First-principles data

Task: estimate the r²SCAN+rVV10 result for a-GeSe (atomic ratio Ge:Se = 42:58) (remark: a learned potential made the glass; this method failed its lab check; its conductivities tend to be low).
Answer: harmonic Allen-Feldman heat conductivity at 300 K 0.175 W/(m·K) and thermal diffusivity at 300 K 0.125 mm²/s

Q: What does r²SCAN+rVV10 give for amorphous Sn50Ge30W20 oxide (remark: a learned potential made the glass)?
A: The average Born effective charge of Ge is 3.53 e, the average Born effective charge of O is -1.88 e, the average Born effective charge of Sn is 4.12 e and the average Born effective charge of W is 5.10 e.

Task: estimate the hybrid DFT (HSE06) result for a-Si–Al–Sc–Ti–O (18.5 at.% Si, 6.8 at.% Al, 6.8 at.% Sc, 3.6 at.% Ti and 64.4 at.% O) (remark: a learned potential made the glass).
Answer: calculated E_g including tail states 4.758 eV

Q: What does r²SCAN+rVV10 give for a-Si–O–N (37 at.% Si, 40.9 at.% O and 22 at.% N) (remark: a learned potential made the glass)?
A: The harmonic phonon specific heat at 500 K is 0.964 J g⁻¹ K⁻¹ and the harmonic phonon specific heat at 600 K is 1.03 J g⁻¹ K⁻¹.